Calculated properties

r2SCAN+rVV10 run on monoclinic C9H16N2O4S (space group P21) finished: average Bader charge of C = 0.36 e, average Bader charge of H = 0.15 e, average Bader charge of O = -1.30 e, average Bader charge of N = -1.35 e, average Bader charge of S = 2.26 e